Simulation summary

the gas-phase dissociative ionization e⁻ + Ru(acac)2(CO)2 → Ru(acac)2(CO) + CO⁺ + 2 e⁻ (acac: acetylacetonato) was studied in B2GP-PLYP-D3(BJ)//ωB97X-D3(BJ) (remark: not checked against measurements), where its thermochemical onset at 0 K equals 15.81 eV.

Within r²SCAN-D4//ωB97X-D3(BJ), the gas-phase dissociative electron attachment e⁻ + ZrCl3(NHMe) → ZrCl2(NHMe) + Cl⁻ (remark: not checked against measurements) is found to have a thermochemical onset at 0 K of 1.44 eV.

Within B2GP-PLYP-D3(BJ)//ωB97X-D3(BJ), the gas-phase dissociative electron attachment e⁻ + Sn(CH2Ph)Cl3 → Sn(CH2Ph)Cl2 + Cl⁻ (remark: not checked against measurements) is found to have a thermochemical onset at 0 K of 0.11 eV.

the gas-phase dissociative ionization e⁻ + IrOBr3 → IrBr3⁺ + O + 2 e⁻ was studied in PBE0-D3(BJ)//ωB97X-D3(BJ) (remark: not checked against measurements; a ground state's spin is unsure), where its thermochemical onset at 0 K equals 12.91 eV.

Within CCSD(T)//ωB97X-D3(BJ), dissociative ionization of gaseous GaCl₂(OSiH₃) by electron impact to give GaCl₂, rearranged SiH₃O⁺ and 2 outgoing electrons (remark: not checked against measurements) is found to have a thermochemical onset at 0 K of 10.73 eV.

Within CCSD(T)//ωB97X-D3(BJ), e + MoF(OH) → F + Mo(OH)+ + 2e (dissociative ionization, gas phase) (remark: not checked against measurements) is found to have a thermochemical onset at 0 K of 13.00 eV.

Within CCSD(T)//ωB97X-D3(BJ), the gas-phase dissociative electron attachment e⁻ + Si(OMe)(OEt) → Si(OMe) + OEt⁻ (remark: not checked against measurements) is found to have a thermochemical onset at 0 K of 3.16 eV.

Within PBE0-D3(BJ)//ωB97X-D3(BJ), the gas-phase ion-pair formation e⁻ + TaCl4(NHMe) → TaCl3(NHMe)⁺ + Cl⁻ + e⁻ (remark: not checked against measurements) is found to have a thermochemical onset at 0 K of 6.84 eV.

the gas-phase ion-pair formation e⁻ + C2H5Br → CH3CHBr⁺ + H⁻ + e⁻ (parent molecule: bromoethane) was studied in ωB97M-V//ωB97X-D3(BJ) (remark: not checked against measurements), where its thermochemical onset at 0 K equals 11.10 eV.

Within CCSD(T)//ωB97X-D3(BJ), the gas-phase electron-impact dissociative ionization PH(SiH₃) + e⁻ → SiH₃⁺ + PH + 2e⁻ (remark: not checked against measurements) is found to have a thermochemical onset at 0 K of 10.86 eV.

Within ωB97M-V//ωB97X-D3(BJ), the gas-phase ion-pair formation e⁻ + Zn(MeCp)2 → Zn(MeCp)⁺ + MeCp⁻ + e⁻ (remark: not checked against measurements) is found to have a thermochemical onset at 0 K of 8.24 eV.

Within r²SCAN-D4//ωB97X-D3(BJ), the gas-phase dissociative ionization e⁻ + InMe2Br → InMeBr⁺ + CH3 + 2 e⁻ (remark: not checked against measurements) is found to have a thermochemical onset at 0 K of 9.28 eV.

Within r²SCAN-D4//ωB97X-D3(BJ), the electron-induced fragmentation of a free Ru(PH₃) molecule into a singly charged ruthenium cation, neutral PH₃ and 2 outgoing electrons (remark: not checked against measurements; a species has a lower, rearranged form; an atom's spin-orbit lowering may be too small) is found to have a thermochemical onset at 0 K of 8.64 eV.

Within r²SCAN-D4//ωB97X-D3(BJ), the gas-phase ion-pair dissociation e⁻ + GeF₂(NH₂) → GeF(NH₂)⁺ + F⁻ + e⁻ (remark: not checked against measurements) is found to have a thermochemical onset at 0 K of 9.61 eV.

Within r²SCAN-D4//ωB97X-D3(BJ), gas-phase negative ion formation via e⁻ + TiH₂F → TiHF⁻ + H (remark: not checked against measurements; a ground state's spin is unsure) is found to have a thermochemical onset at 0 K of 1.99 eV.

Within r²SCAN-D4//ωB97X-D3(BJ), Cl⁻ production by DEA to gas-phase ReOCl with ReO as the neutral fragment (remark: not checked against measurements; a ground state's spin is unsure; lacks the spin-orbit correction) is found to have a thermochemical onset at 0 K of 1.27 eV.

e + InCl₂(OH) → Cl + InCl(OH)+ + 2e (dissociative ionization, gas phase) was studied in PBE0-D3(BJ)//ωB97X-D3(BJ) (remark: not checked against measurements), where its thermochemical onset at 0 K equals 11.58 eV.

Within CCSD(T)//ωB97X-D3(BJ), the gas-phase ion-pair formation e⁻ + AsHEt → AsH⁻ + C2H5⁺ + e⁻ (remark: not checked against measurements) is found to have a thermochemical onset at 0 K of 9.40 eV.

Within r²SCAN-D4//ωB97X-D3(BJ), the gas-phase dissociative ionization e⁻ + Hacac → acac + H⁺ + 2 e⁻ (parent molecule: acetylacetone (enol), acac: the neutral radical of the acetylacetonato ligand) is found to have a thermochemical onset at 0 K of 17.58 eV.

Within B2GP-PLYP-D3(BJ)//ωB97X-D3(BJ), the reaction BF₃(NH₃)(g) + e⁻ → BF₂(NH₃)⁻(g, weakly bound fragment complex) + F(g) (remark: not checked against measurements) is found to have a thermochemical onset at 0 K of 6.74 eV.

Within ωB97M-V//ωB97X-D3(BJ), the gas-phase dissociative electron attachment e⁻ + SbH2(vinyl) → SbH2⁻ + C2H3 (remark: not checked against measurements) is found to have a thermochemical onset at 0 K of 1.41 eV.

the gas-phase dissociative electron attachment e⁻ + MoO2Cl(OMe) → MoO2Cl + OCH3⁻ was studied in r²SCAN-D4//ωB97X-D3(BJ) (remark: not checked against measurements), where its thermochemical onset at 0 K equals 2.79 eV.

the ionizing electron–AlH₃(PH₃) collision in the gas phase that yields the AlH₃ cation, a neutral PH₃ fragment and 2 free electrons was studied in PBE0-D3(BJ)//ωB97X-D3(BJ) (remark: not checked against measurements), where its thermochemical onset at 0 K equals 10.89 eV.

the ionizing electron collision that splits a free BrCl molecule to give Cl + Br⁺ + 2e was studied in B2GP-PLYP-D3(BJ)//ωB97X-D3(BJ) (remark: not checked against measurements), where its thermochemical onset at 0 K equals 13.72 eV.

the gas-phase dissociative ionization e⁻ + V(O)H2 → V(O)H + H⁺ + 2 e⁻ was studied in CCSD(T)//ωB97X-D3(BJ) (remark: not checked against measurements; some of this molecule's thresholds have a large triples correction), where its thermochemical onset at 0 K equals 16.16 eV.

Within ωB97M-V//ωB97X-D3(BJ), the reaction CHF₂CHF₂(g) + e⁻ → CHF₂⁺(g) + CHF₂(g) + 2e⁻ (parent molecule: 1,1,2,2-tetrafluoroethane) is found to have a thermochemical onset at 0 K of 12.62 eV.

the gas-phase dissociative ionization e⁻ + PbOCl → PbCl⁺ + O + 2 e⁻ was studied in PBE0-D3(BJ)//ωB97X-D3(BJ) (remark: not checked against measurements), where its thermochemical onset at 0 K equals 10.07 eV.

the gas-phase dissociative electron attachment e⁻ + CuCp(OH2) → Cu(OH2) + Cp⁻ was studied in ωB97M-V//ωB97X-D3(BJ) (remark: not checked against measurements), where its thermochemical onset at 0 K equals 1.23 eV.

Within B2GP-PLYP-D3(BJ)//ωB97X-D3(BJ), the gas-phase dissociative ionization e⁻ + Hf(CF3)(OMe)3 → Hf(OMe)3⁺ + CF3 + 2 e⁻ (remark: not checked against measurements) is found to have a thermochemical onset at 0 K of 9.41 eV.

RhH(CO)⁻ formation through loss of neutral CO in DEA to gaseous RhH(CO)₂ was studied in r²SCAN-D4//ωB97X-D3(BJ) (remark: not checked against measurements), where its thermochemical onset at 0 K equals 0.63 eV.

Within r²SCAN-D4//ωB97X-D3(BJ), the gas-phase dissociative ionization e⁻ + Sb(vinyl) → Sb⁺ + C2H3 + 2 e⁻ (remark: not checked against measurements; an atom's spin-orbit lowering may be too small) is found to have a thermochemical onset at 0 K of 11.28 eV.

Within r²SCAN-D4//ωB97X-D3(BJ), the gas-phase dissociative ionization e⁻ + CCl2I2 → CCl2I⁺ + I + 2 e⁻ is found to have a thermochemical onset at 0 K of 9.18 eV.